DFT results

Calculations on gallium yttrium nitride (GaY5N6) in P-6m2 with MS2 yield a calculated smallest direct gap of 1.193 eV.

Calculations on CoIr in R-3m with LDA (remark: not the ground state) yield a density of states within about 0.2 eV of the Fermi level of 1.382 states/eV per atom, a mean Fermi velocity of 4.071 10⁵ m/s, a spin polarisation near the Fermi level of -6.46 % and a largest spin moment on one atom of 1.348 μB.

With PBE, we obtain for 4H-BaRuO3 in P63/mmc (+3% biaxial strain in the (0001) plane) (remark: doubtful) a density of states within about 0.4 eV of the Fermi level of 0.669 states/eV per atom.

With PBE, we obtain for MnRh6Co intermetallic in P-6m2 (-1.2% uniaxial strain along [1-100]) a density of states within about 0.2 eV of the Fermi level of 1.407 states/eV per atom, a spin polarisation near the Fermi level of -20.95 %, a largest spin moment on one atom of 3.014 μB, an energy relative to the unstrained cell of 1.941 meV/atom and a uniaxial stress, positive in tension of -3.754 GPa.

Calculations on Mo4SSe7 in P3m1 (-0.8% biaxial strain in the (0001) plane) with GFN1-xTB (tight binding) (remark: doubtful: it relaxed to a cell whose proportions differ from the given one's by over 8%) yield a mean electron effective mass of 0.91 m_e.

With PET-MAD-S 1.6 (machine-learned potential), we obtain for palladium nickel arsenide (PdNiAs) in P-62m (+2.4% uniaxial strain along [11-20]) a volume of 14 Å³/atom.

Calculations on HfWV2S8 in P2/m with LDA yield a density of states within about 0.4 eV of the Fermi level of 0.654 states/eV per atom.

Calculations on scandium boride (ScB12) in Fm-3m (-1.5% biaxial strain in the (110) plane) with LDA yield a density of states within about 0.4 eV of the Fermi level of 0.078 states/eV per atom.

Calculations on magnesium aluminum niobium oxide (Mg4AlNbO8) in I-4 (+2.25% shear strain between [001] and [100]) with HSE06@PBE yield a calculated smallest direct gap of 5.157 eV.

With GFN1-xTB (tight binding), we obtain for Mo2SSe3 in P3m1 (remark: doubtful: it relaxed to a cell whose proportions differ from the given one's by over 8%) a volume of 20 Å³/atom.

With r2SCAN+D3(BJ)-ATM, we obtain for SrCaAsI in Pmm2 a mean electronic relative permittivity of 4.436 and a long-wavelength refractive index (mean over directions) of 2.106.

With TPSS, we obtain for tantalum germanide (TaGe) in F-43m a calculated band gap of 0.0 eV.

With PBE, we obtain for Cs3Rb3O2Br2 in Fmmm a lattice constant a of 11.16 Å, a lattice constant b of 11.48 Å, a lattice constant c of 11.79 Å, a density of 3.721 g/cm³, a mean distance to the nearest neighbour of 3.081 Å and a shortest distance from Br to its first shell of neighbours of 4.004 Å.

Calculations on SnGe2SiO8 in Cmm2 with PBE yield a lowest optical phonon at the zone centre (negative if imaginary) of 148.2 cm⁻¹.

With r2SCAN, we obtain for γ-TaNO (+1.6% biaxial strain in the (001) plane, other dimensions held) an energy relative to the unstrained cell of 11.47 meV/atom and a mean in-plane stress, positive in tension of 8.585 GPa.

With PBE+D3, we obtain for SrPbSiGeO6 in Pmmm a calculated band gap of 0.5 eV.